Calculated properties

When the reaction O-H* + Si(nPr)(OMe)3 → O-Si(nPr)(OMe)2* + MeOH (Si(nPr)(OMe)3 = trimethoxy(propyl)silane) on native oxide of molybdenum, modeled as amorphous MoO$_3$ with 4.1 OH per nm² (in-plane cell area 1.46 nm², pressure of the gas 10 Pa) is calculated with transition-state theory on rev-vdW-DF2//r2SCAN+rVV10 (remark: this method missed its lab check on sticking probabilities; a lower path may exist; one patch of a glass that a learned potential made), the Arrhenius activation energy of the reaction from the adsorbed state at 250 °C is 1.06 eV, the log10 of the forward rate constant from the adsorbed state (s⁻¹) at 250 °C is 1.7, the log10 of the reverse rate constant in s⁻¹ at 250 °C is 3.6 and the decadic logarithm of the reaction probability per incident molecule at 250 °C is -9.4.
When the gas-phase electron-impact dissociative ionization e + IrHF → IrF⁺ + H + 2e is calculated with B2GP-PLYP-D3(BJ)//ωB97X-D3(BJ) (remark: not checked against measurements; a ground state's spin is unsure), the thermochemical threshold E$_{th}$(0 K) is 12.25 eV.